Computed values

cubic LaMnAl₃ in Pm-3m by DFT-r2SCAN => lattice constant a 4.605 Å, density 4.671 g/cm³, mean distance to the nearest neighbour 2.494 Å, mean distance from La to its 12 nearest neighbours 3.257 Å